First-principles data

formula  case  theory  remark  result
N interface diffusion at the Mo(110) ∥ TiN(111) CSL interface (Ti termination)  14:13 coincidence cell, rotation angle 0.8°, TiN strained by 0.2% and -2.7%  PBEsol  the same calculation in r2SCAN missed its lab check; an idealized interface  total activation energy for diffusion along [1̄11] 2.24 eV; total activation energy for diffusion along [11̄2] 2.24 eV; activation energy difference relative to bulk diffusion, along the easiest direction 1.45 eV; lowest grain-boundary diffusion activation energy relative to bulk, including the segregation energy -1.30 eV
nitrogen diffusion along the Σ=5 (001) twist boundary of face-centred cubic Rh  -  RPBE  the same calculation in r2SCAN missed its lab check  total activation energy for diffusion along [310] 1.10 eV; total activation energy for diffusion along [1̄30] 0.94 eV; activation energy difference relative to bulk diffusion, along the easiest direction -0.19 eV; lowest grain-boundary diffusion activation energy relative to bulk, including the segregation energy -1.12 eV